DFT results

According to hybrid DFT (HSE06), YAuTe2 (R-3m) has a volume of 37 Å³/atom.

At the DFT-PBEsol level, tetragonal K2TlVSe4 (I-42m, no. 121) (+1% strain applied along the [001] axis) (remark: without LO-TO splitting) shows a top optical phonon of 372 cm-1.

According to optPBE-vdW, TaIr3Al2 (P4/mmm) has an energy of formation of -0.9 eV/atom.

At the DFT (LDA) level, rhombohedral Ga4AlNAs4 (R3m, no. 160) shows a volume of 20 Å³/atom.